{"formula": "BaNiGe2", "sg": "#63", "xc": "r²SCAN", "mean density of states in a window of roughly ±0.2 eV centred on EF [states/eV per atom]": 0.612, "arithmetic mean of the Voigt and Reuss shear moduli [GPa]": 35.59, "isotropic Young's modulus in the Voigt–Reuss–Hill (VRH) scheme [GPa]": 91.05, "ν (Hill average)": 0.279, "speed of sound (longitudinal, polycrystalline) [km/s]": 4.224, "speed of sound (shear waves, polycrystal) [km/s]": 2.338}